Computed values

LaPtSi2 (C2/c), nickel replacing silicon (NiSi) (3-fold site), 1 in 16 / HSE06 hybrid DFT (remark: doubtful: it includes the strain energy of another functional's geometry) / energy of substitution: 0.77 eV